Calculated properties

* ordered Mg₀.₅Zn₀.₅O (P3m1, No. 156): rigid-ion Morse (force field) volume per atom 12 Å3/atom
* LiCS₂ (P2₁/c, No. 14): DFT (LDA) (remark: doubtful: the gap is so narrow that the bands may be crossed or inverted) computed E_gap 0.1 eV
* B2 rhodium aluminide (Pm-3m, No. 221): DFT (PBE) density 7.968 g/cc, mean NN distance 2.600 Å, length of lattice vector a 3.002 Å, mean bond length between the Rh site and its 8 nearest neighbours 2.600 Å [observed: density = 8.1 g/cm³ (X-ray), a = 2.98 Å (CsCl type)]
* half-Heusler ScNiBi (F-43m): DFT (r2SCAN) volume per atom 20 Å3/atom
* CaGe₂ (calcium digermanide) (Cmmm, No. 65): DFT (PBE) D(E) averaged from about 0.2 eV below to about 0.2 eV above EF 0.419 states/eV per atom, total energy with respect to the R-3m structure 98.83 meV atom⁻¹
* EuSrO₂ (P2/m, No. 10), +3.6% uniaxial deformation along [001]: DFT (r2SCAN) net spin moment 1.7 μB/atom
* MoTi₃Ge₄ (R3, No. 146): MACE-MPA-0 (machine-learned potential) formation energy -0.4 eV per atom
* cubic perovskite caesium lead fluoride, biaxial ε∥ = -1%, (001) plane: DFT (LDA) computed smallest direct gap 2.071 eV
* InGaSSe, sheet: DFT (PBEsol) mean in-plane stiffness (2D Young's modulus) 63.75 N/m
* InGaO₃ (Cm, No. 8), uniaxial [001] strain of +3%, laterally clamped: DFT (LDA) ΔE vs. the undeformed cell 8.790 meV atom⁻¹, uniaxial tensile stress (negative in compression) 7.552 GPa
* NaMg₂Ta₃O₁₀ (P4/mmm, No. 123): DFT (r2SCAN) computed E_gap 2.0 eV
* Zr₃O (R-3c, No. 167): DFT (PBE) formation energy -1.4 eV per atom
* NiMn (Amm2, No. 38), at 15 gigapascals: r²SCAN+rVV10 net spin moment 0.0 μB/atom
* TaMoCo₆ (P4/mmm, No. 123), at 10 gigapascals: DFT (PBE) D(E) averaged from about 0.2 eV below to about 0.2 eV above EF 0.898 states/eV per atom
* HfTa₂C₃ (P-3m1, No. 164), uniaxial [1-100] strain of -1.5%, laterally clamped: SevenNet-0 (machine-learned potential) ΔE vs. the undeformed cell 3.838 meV atom⁻¹, uniaxial tensile stress (negative in compression) -7.090 GPa
* CuAlSSe (R3m, No. 160), biaxial ε∥ = -0.75%, (11-20) plane: DFT (PBE) ΔE vs. the undeformed cell 0.525 meV atom⁻¹, average in-plane stress (tensile positive) -0.550 GPa
* AgCu5Cl6 (P3m1): PET-OMat-S+D3(BJ) (machine-learned potential) volume per atom 20 Å3/atom
* HfSiC₂ (R3m, No. 160): PET-OMat-S (machine-learned potential) GH 54.23 GPa, VRH Young's modulus 146.1 GPa, elastic stiffness c11 272.0 GPa, elastic stiffness c12 87.25 GPa, elastic stiffness c13 94.77 GPa, elastic stiffness c33 343.0 GPa
* Sc6Ni16Si7 (Fm-3m): DFT (PBE) formation energy -0.8 eV per atom
* HfCrCN (P3m1, No. 156): DFT (r2SCAN) formation energy -0.4 eV per atom
* SiCO₄ (P2₁, No. 4), biaxial ε∥ = +1.6%, (010) plane: PET-MAD-S 1.6 (machine-learned potential) ΔE vs. the undeformed cell 2.917 meV atom⁻¹, average in-plane stress (tensile positive) 2.696 GPa
* MnFeNi₂ (P4/mmm, No. 123): DFT (PBEsol) net spin moment 0.0 μB/atom
* GeTaVS₆, freestanding sheet: DFT (PBEsol) electron affinity (EA) 5.3 eV
* cubic rubidium triiodoplumbate: RPBE volume per atom 56 Å3/atom